amorphous oxide of In and Ga in the atomic ratio 1:2, In atom (neighbours O at 2.10, 2.11, 2.13, 2.26, 2.31 and 2.34 Å; nearest metal Ga at 3.09 Å; 4.88 Å from the defect) at an O vacancy (charge +1; the missing O was bonded to 3 Ga; nearest metals Ga at 1.9 Å, Ga at 2.0 Å, Ga at 2.5 Å, In at 3.2 Å and Ga at 3.3 Å) by HSE06 on r²SCAN geometries (remark: not checked against measurements; a learned potential made the glass; it may ionize in a larger cell; this method's Ga and In couplings were 30 to 70% too small in two measured radicals; the isotropic part lacks core polarization; this form is never the stable one in HSE06) → isotropic ¹¹⁵In hyperfine coupling 96.0 MHz, principal ¹¹⁵In hyperfine value (smallest in size) 95.0 MHz, principal ¹¹⁵In hyperfine value (middle in size) 95.0 MHz, principal ¹¹⁵In hyperfine value (largest in size) 99.0 MHz
amorphous InGaZnO4 of low density (5.53 g/cm³), In atom (neighbours O at 2.05, 2.09, 2.13, 2.16 and 2.26 Å; nearest metal Ga at 3.25 Å; 4.47 Å from the defect) at an O vacancy (charge +1; the missing O was bonded to 2 In and 1 Ga; nearest metals Ga at 1.9 Å, In at 1.9 Å, In at 2.5 Å, Zn at 3.2 Å and In at 3.5 Å) by r²SCAN (remark: not checked against measurements; a learned potential made the glass; this method's Ga and In couplings were 30 to 70% too small in two measured radicals; the isotropic part lacks core polarization; this form is never the stable one in HSE06) → isotropic ¹¹⁵In hyperfine coupling 84.9 MHz, principal ¹¹⁵In hyperfine value (smallest in size) 81.7 MHz, principal ¹¹⁵In hyperfine value (middle in size) 82.0 MHz, principal ¹¹⁵In hyperfine value (largest in size) 91.1 MHz
amorphous indium gallium zinc oxide with an atomic ratio of In:Ga:Zn = 3:1:2, In atom (neighbours O at 2.04, 2.07, 2.07, 2.19 and 2.39 Å; nearest metal Ga at 2.89 Å; 4.41 Å from the defect) at an O vacancy holding two H (charge +1; as two H on metals; the missing O was bonded to 2 In, 1 Ga and 1 Zn; nearest metals In at 2.1 Å, In at 2.1 Å, Ga at 2.3 Å, Zn at 2.8 Å and Ga at 3.3 Å) by HSE06 on r²SCAN geometries (remark: a learned potential made the glass; this method's Ga and In couplings were 30 to 70% too small in two measured radicals; the isotropic part lacks core polarization; this form is never the stable one in HSE06) → isotropic ¹¹⁵In hyperfine coupling 47.3 MHz, principal ¹¹⁵In hyperfine value (smallest in size) 42.5 MHz, principal ¹¹⁵In hyperfine value (middle in size) 42.7 MHz, principal ¹¹⁵In hyperfine value (largest in size) 56.7 MHz
amorphous indium gallium zinc oxide with an atomic ratio of In:Ga:Zn = 1:2:1, In atom (neighbours O at 2.08, 2.08, 2.09, 2.16 and 2.27 Å; nearest metal Zn at 2.96 Å; 4.05 Å from the defect) at interstitial H (charge 0; as H on metal; nearest metals Zn at 1.8 Å, Ga at 2.5 Å, Ga at 2.9 Å, Ga at 3.0 Å and Ga at 3.1 Å) by HSE06 on r²SCAN geometries (remark: a learned potential made the glass; this method's Ga and In couplings were 30 to 70% too small in two measured radicals; the isotropic part lacks core polarization; this form is never the stable one in HSE06) → isotropic ¹¹⁵In hyperfine coupling -16.9 MHz, principal ¹¹⁵In hyperfine value (smallest in size) -16.5 MHz, principal ¹¹⁵In hyperfine value (middle in size) -16.9 MHz, principal ¹¹⁵In hyperfine value (largest in size) -17.4 MHz
amorphous oxide of In and Zn in the atomic ratio 1:3, In atom (neighbours O at 2.02, 2.08, 2.10 and 2.12 Å; nearest metal Zn at 2.88 Å; 2.63 Å from the defect) at an O vacancy (charge +1; the missing O was bonded to 1 In and 3 Zn; nearest metals Zn at 1.9 Å, Zn at 1.9 Å, Zn at 2.5 Å, In at 2.6 Å and In at 3.3 Å) by LAK on r²SCAN geometries (remark: not checked against measurements; a learned potential made the glass; it may ionize in a larger cell; the isotropic part lacks core polarization; this form is never the stable one in HSE06) → isotropic ¹¹⁵In hyperfine coupling 54.0 MHz, principal ¹¹⁵In hyperfine value (smallest in size) 53.0 MHz, principal ¹¹⁵In hyperfine value (middle in size) 53.0 MHz, principal ¹¹⁵In hyperfine value (largest in size) 56.0 MHz
amorphous indium gallium zinc oxide with an atomic ratio of In:Ga:Zn = 5:1:3, In atom (neighbours O at 2.03, 2.07, 2.17, 2.23 and 2.25 Å; nearest metal In at 3.01 Å; 2.63 Å from the defect) at an O vacancy (charge +1; the missing O was bonded to 4 In; nearest metals In at 2.0 Å, In at 2.4 Å, In at 2.6 Å, In at 2.6 Å and Zn at 3.3 Å) by LAK on r²SCAN geometries (remark: not checked against measurements; a learned potential made the glass; it may ionize in a larger cell; the isotropic part lacks core polarization) → isotropic ¹¹⁵In hyperfine coupling 43.0 MHz, principal ¹¹⁵In hyperfine value (smallest in size) 32.0 MHz, principal ¹¹⁵In hyperfine value (middle in size) 36.0 MHz, principal ¹¹⁵In hyperfine value (largest in size) 62.0 MHz
amorphous oxide of In and Ga in the atomic ratio 1:1, In atom (neighbours O at 2.04, 2.08, 2.09, 2.22 and 2.29 Å; nearest metal Ga at 3.24 Å; 5.14 Å from the defect) at an O vacancy (charge +1; the missing O was bonded to 3 Ga; nearest metals Ga at 2.0 Å, Ga at 2.0 Å, Ga at 2.4 Å, In at 3.4 Å and Ga at 3.7 Å) by r²SCAN (remark: not checked against measurements; a learned potential made the glass; it may ionize in a larger cell; this method's Ga and In couplings were 30 to 70% too small in two measured radicals; the isotropic part lacks core polarization; this form is never the stable one in HSE06) → isotropic ¹¹⁵In hyperfine coupling 324 MHz, principal ¹¹⁵In hyperfine value (smallest in size) 320 MHz, principal ¹¹⁵In hyperfine value (middle in size) 321 MHz, principal ¹¹⁵In hyperfine value (largest in size) 332 MHz
amorphous indium gallium zinc oxide with an atomic ratio of In:Ga:Zn = 2:1:2, In atom (neighbours O at 2.01, 2.06, 2.08 and 2.09 Å; nearest metal Ga at 3.20 Å; 2.88 Å from the defect) at interstitial H (charge 0; as H on metal; nearest metals Zn at 1.7 Å, Ga at 2.0 Å, In at 2.9 Å, In at 3.0 Å and Ga at 3.2 Å) by LAK on r²SCAN geometries (remark: a learned potential made the glass; the structure isn't a minimum in HSE06; the isotropic part lacks core polarization; this form is never the stable one in HSE06) → isotropic ¹¹⁵In hyperfine coupling -27.0 MHz, principal ¹¹⁵In hyperfine value (smallest in size) -26.6 MHz, principal ¹¹⁵In hyperfine value (middle in size) -26.9 MHz, principal ¹¹⁵In hyperfine value (largest in size) -27.6 MHz
amorphous indium gallium zinc oxide with an atomic ratio of In:Ga:Zn = 1:1:4, In atom (neighbours O at 2.06, 2.08 and 2.08 Å; nearest metal Zn at 3.07 Å; 1.89 Å from the defect) with the most spin in its sphere at an O vacancy holding one H (charge 0; as H on metal; the missing O was bonded to 2 In and 2 Zn; nearest metals In at 1.9 Å, In at 2.2 Å, Zn at 2.3 Å, Zn at 2.5 Å and In at 3.5 Å) by HSE06 on r²SCAN geometries (remark: not checked against measurements; a learned potential made the glass; it may ionize in a larger cell; this method's Ga and In couplings were 30 to 70% too small in two measured radicals; the isotropic part lacks core polarization; this form is never the stable one in HSE06) → isotropic ¹¹⁵In hyperfine coupling 2503 MHz, principal ¹¹⁵In hyperfine value (smallest in size) 2415 MHz, principal ¹¹⁵In hyperfine value (middle in size) 2421 MHz, principal ¹¹⁵In hyperfine value (largest in size) 2672 MHz
amorphous indium gallium zinc oxide with an atomic ratio of In:Ga:Zn = 4:1:1, In atom (neighbours O at 2.04, 2.07, 2.10, 2.12 and 2.23 Å; nearest metal In at 3.19 Å; 2.45 Å from the defect) at an O vacancy (charge +1; the missing O was bonded to 3 In and 1 Zn; nearest metals In at 2.0 Å, In at 2.3 Å, Zn at 2.4 Å, In at 2.4 Å and Zn at 3.2 Å) by r²SCAN (remark: not checked against measurements; a learned potential made the glass; it may ionize in a larger cell; this method's Ga and In couplings were 30 to 70% too small in two measured radicals; the isotropic part lacks core polarization; this form is never the stable one in HSE06) → isotropic ¹¹⁵In hyperfine coupling 113 MHz, principal ¹¹⁵In hyperfine value (smallest in size) 111 MHz, principal ¹¹⁵In hyperfine value (middle in size) 111 MHz, principal ¹¹⁵In hyperfine value (largest in size) 116 MHz
amorphous indium gallium zinc oxide with an atomic ratio of In:Ga:Zn = 1:4:1, In atom (neighbours O at 2.01, 2.11, 2.22, 2.34 and 2.37 Å; nearest metal Ga at 2.94 Å; 2.32 Å from the defect) at an O vacancy (charge +1; the missing O was bonded to 3 In and 1 Ga; nearest metals Ga at 1.9 Å, In at 2.3 Å, In at 2.6 Å, In at 2.6 Å and Ga at 3.2 Å) by r²SCAN (remark: not checked against measurements; a learned potential made the glass; this method's Ga and In couplings were 30 to 70% too small in two measured radicals; the isotropic part lacks core polarization; this form is never the stable one in HSE06) → isotropic ¹¹⁵In hyperfine coupling 766 MHz, principal ¹¹⁵In hyperfine value (smallest in size) 746 MHz, principal ¹¹⁵In hyperfine value (middle in size) 748 MHz, principal ¹¹⁵In hyperfine value (largest in size) 803 MHz
amorphous In-Ga-Zn oxide (In:Ga:Zn = 5:1:6), In atom (neighbours O at 2.13, 2.14, 2.14, 2.15 and 2.38 Å; nearest metal In at 3.06 Å; 2.05 Å from the defect) at an O vacancy (charge +1; the missing O was bonded to 2 In and 2 Zn; nearest metals In at 1.7 Å, In at 2.1 Å, Zn at 2.4 Å, Zn at 2.7 Å and Zn at 2.9 Å) by r²SCAN (remark: not checked against measurements; a learned potential made the glass; it may ionize in a larger cell; this method's Ga and In couplings were 30 to 70% too small in two measured radicals; the isotropic part lacks core polarization; this form is never the stable one in HSE06) → isotropic ¹¹⁵In hyperfine coupling 734 MHz, principal ¹¹⁵In hyperfine value (smallest in size) 704 MHz, principal ¹¹⁵In hyperfine value (middle in size) 706 MHz, principal ¹¹⁵In hyperfine value (largest in size) 793 MHz
amorphous indium gallium zinc oxide with an atomic ratio of In:Ga:Zn = 2:3:1, In atom (neighbours O at 2.12, 2.13, 2.15, 2.21 and 2.24 Å; nearest metal Ga at 3.05 Å; 2.33 Å from the defect) at an O vacancy (charge +1; the missing O was bonded to 2 In and 2 Ga; nearest metals Ga at 1.9 Å, In at 2.3 Å, Ga at 2.5 Å, In at 2.8 Å and In at 3.6 Å) by HSE06 on r²SCAN geometries (remark: not checked against measurements; a learned potential made the glass; it may ionize in a larger cell; this method's Ga and In couplings were 30 to 70% too small in two measured radicals; the isotropic part lacks core polarization; this form is never the stable one in HSE06) → isotropic ¹¹⁵In hyperfine coupling 346 MHz, principal ¹¹⁵In hyperfine value (smallest in size) 332 MHz, principal ¹¹⁵In hyperfine value (middle in size) 333 MHz, principal ¹¹⁵In hyperfine value (largest in size) 374 MHz
amorphous indium gallium zinc oxide with an atomic ratio of In:Ga:Zn = 3:1:1, metal with the most spin at an O vacancy (charge +1) by HSE06 on r²SCAN geometries (remark: not checked against measurements; a learned potential made the glass; this method's Ga and In couplings were 30 to 70% too small in two measured radicals; the isotropic part lacks core polarization; such forms are almost never the stable ones; some sites may ionize in a larger cell; some sites aren't minima in HSE06) → isotropic ¹¹⁵In hyperfine coupling (mean over 16 sites where that is In) 2635 MHz, isotropic ¹¹⁵In hyperfine coupling (lowest of 16 sites where that is In) 1261 MHz, isotropic ¹¹⁵In hyperfine coupling (highest of 16 sites where that is In) 6645 MHz, scatter (1σ) of the isotropic ¹¹⁵In hyperfine coupling (over 16 sites where that is In) 1357 MHz, isotropic ¹¹⁵In hyperfine coupling (mean over the 12 sites where it's bonded to 4 O) 2565 MHz, isotropic ¹¹⁵In hyperfine coupling (mean over the 3 sites where it's bonded to 5 O) 1578 MHz
amorphous indium gallium zinc oxide with an atomic ratio of In:Ga:Zn = 1:3:2, In atom (neighbours O at 2.05, 2.09, 2.10, 2.15 and 2.32 Å; nearest metal In at 3.20 Å; 4.94 Å from the defect) at an O vacancy (charge +1; the missing O was bonded to 2 Ga and 1 Zn; nearest metals Ga at 1.8 Å, Ga at 1.8 Å, Zn at 2.1 Å, Ga at 2.9 Å and Zn at 3.5 Å) by HSE06 on r²SCAN geometries (remark: not checked against measurements; a learned potential made the glass; this method's Ga and In couplings were 30 to 70% too small in two measured radicals; the isotropic part lacks core polarization; this form is never the stable one in HSE06) → isotropic ¹¹⁵In hyperfine coupling 24.1 MHz, principal ¹¹⁵In hyperfine value (smallest in size) 22.9 MHz, principal ¹¹⁵In hyperfine value (middle in size) 23.0 MHz, principal ¹¹⁵In hyperfine value (largest in size) 26.5 MHz
amorphous indium gallium zinc oxide with an atomic ratio of In:Ga:Zn = 1:1:2, In atom (neighbours O at 2.13, 2.17, 2.17, 2.18, 2.21 and 2.31 Å; nearest metal Zn at 3.01 Å; 3.83 Å from the defect) at interstitial H (charge 0; as H on metal; nearest metals Zn at 1.7 Å, Zn at 2.0 Å, Ga at 2.6 Å, Ga at 3.3 Å and In at 3.3 Å) by HSE06 on r²SCAN geometries (remark: a learned potential made the glass; the structure isn't a minimum in HSE06; this method's Ga and In couplings were 30 to 70% too small in two measured radicals; the isotropic part lacks core polarization; this form is never the stable one in HSE06) → isotropic ¹¹⁵In hyperfine coupling -90.9 MHz, principal ¹¹⁵In hyperfine value (smallest in size) -89.2 MHz, principal ¹¹⁵In hyperfine value (middle in size) -90.7 MHz, principal ¹¹⁵In hyperfine value (largest in size) -92.9 MHz